Simulation summary

a-InGaZnO₄ cooled at a rate of 270 × 10¹² K/s, Zn atom (neighbours O at 1.91, 1.91, 1.97 and 2.05 Å; nearest metal In at 2.93 Å), non-defective cell, melt-quench realization 4; r2SCAN ΔSCF (remark: not checked against measurements; a learned potential made the glass); Zn 2p binding energy relative to the average for zinc in the defect-free film: -0.16 eV